Computed values

According to GGA-PBEsol, Cs<sub>2</sub>NiTe<sub>2</sub> (C2/m) has an E<sub>f</sub> of -0.67 eV per atom.
According to GGA-PBEsol, CuSbTe<sub>2</sub> (Amm2) has an E<sub>f</sub> of 0.01 eV per atom.
According to GGA-PBEsol, C<sub>2</sub>V<sub>2</sub>Zr (Immm) has a lowest optical phonon frequency at Γ (imaginary shown as negative) of 187.5 1/cm.
According to GGA-PBEsol, NdCu2GeP (I4mm) has a net magnetic moment μ of 0.69 Bohr magnetons per atom.
At the MACE-MPA-0 (machine-learned potential) level, As<sub>2</sub>La<sub>6</sub>P<sub>3</sub>Te (C2/m) shows a lowest optical phonon frequency at Γ (imaginary shown as negative) of 60.78 1/cm.
At the PET-OMat-S (machine-learned potential) level, IrPtSi<sub>2</sub>Sr<sub>2</sub> (P-4m2) (remark: without LO-TO splitting) shows a highest-frequency Γ mode without LO–TO splitting of 360 1/cm.
At the r²SCAN level, paramontroseite O<sub>2</sub>V (-2.4% biaxial strain in the (010) plane, other dimensions held) shows a density of states within about 0.4 eV of the Fermi energy of 0.395 states/eV per atom, a spin polarization near the Fermi level of 99.87 %, a largest atomic spin magnetic moment of 0.829 μ_B, an energy difference ΔE with respect to the unstrained lattice of 7.230 meV/atom and an average in-plane normal stress (+ tensile, − compressive) of -4.921 GPa.
At the vdW-DF2 level, sanmartinite (O<sub>4</sub>WZn) (+2% uniaxial strain along [001], other dimensions held) shows a theoretical minimum direct energy gap of 2.967 eV.